DFT results

| formula | space group | system | method | remark | E_form [eV] |
|---|---|---|---|---|---|
| chalcopyrite-type FeAgS2 | - | neutral sulfur antisite on the silver site, 40-atom supercell, referenced to the pure elements | MACE-MPA-0 (machine-learned potential) | - | 0.65 |
| Sc4Pd2Al | R-3m | neutral Al interstitial, 28-atom cell, from the pure elements | DFT-r2SCAN | - | -1.05 |
| Ge2HfTiO6 | R3m | neutral germanium vacancy (site 2 of 2), 40-atom supercell, referenced to the pure elements | LAK | doubtful: it includes the strain energy of another functional's geometry | 1.53 |
| Ni8Y3Mg | Cm | neutral yttrium vacancy (next to 12 Ni and 4 Y), 36-atom supercell, referenced to the pure elements | PET-OMat-S (machine-learned potential) | - | 1.30 |
| SnGe5Si8 | Cm | neutral germanium vacancy (next to 3 Si and 1 Sn), 42-atom supercell, referenced to the pure elements | DFT-PBEsol | - | 1.73 |
| Mg4RbSb3 | R-3m | neutral magnesium vacancy (4-fold site), 32-atom supercell, referenced to the pure elements | DFT-PBEsol | - | 1.78 |
| SnNbK2O6 | Fm-3m | neutral tin vacancy, 40-atom supercell, referenced to the pure elements | DFT-HSE06 | doubtful: it includes the strain energy of another functional's geometry | 7.24 |
| Zr3Hf3C2N4 | P3m1 | neutral zirconium vacancy (site 3 of 3), 36-atom supercell, referenced to the pure elements | DFT-HSE06 | doubtful: it includes the strain energy of another functional's geometry | 5.14 |
| stillwellite-type LaBSiO5 | P31 | neutral oxygen vacancy (site 3 of 5), 24-atom supercell, referenced to the pure elements | SevenNet-l3i5 (machine-learned potential) | - | 5.84 |
| ScY4P5 | I4/m | neutral native yttrium interstitial, 30-atom supercell, referenced to the pure elements | DFT-r2SCAN | - | 2.59 |
| Sr3RaS4 | Cmmm | neutral native strontium interstitial, 32-atom supercell, referenced to the pure elements | PET-MAD-S 1.6+D3(BJ) (machine-learned potential) | - | 3.81 |
| CuRh2Hf | P4/mmm | neutral oxygen interstitial, 32-atom supercell, referenced to the pure elements | DFT-r2SCAN | - | -1.07 |